r2SCAN meta-GGA predicts that an O atom (bonded to 1 In, 1 Ga and 1 Zn; 3.74 Å from the defect) at interstitial H (charge +1; as a hydroxyl; nearest metals Ga at 2.4 Å, In at 2.7 Å, Zn at 2.9 Å, In at 2.9 Å and Zn at 3.2 Å) in underdense amorphous InGaZnO<sub>4</sub> of density 4.75 g/cm³ (remark: such values missed their lab check; a learned potential made the glass) has a C_Q(¹⁷O) of 5.13 MHz and an EFG asymmetry parameter η of 0.84.